First-principles data

Compound; Case; Functional; Remark; ¹⁷O quadrupolar coupling constant C_Q [MHz]
glassy Ga2O3; "O atom (bonded to 3 Ga; 2.96 Å from the defect) at an O vacancy (charge +2; the missing O was bonded to 3 Ga; nearest metals Ga at 1.4 Å, Ga at 2.0 Å, Ga at 2.3 Å, Ga at 2.7 Å and Ga at 3.3 Å)"; LAK on r2SCAN geometries; "such values missed their lab check; a learned potential made the glass"; 4.61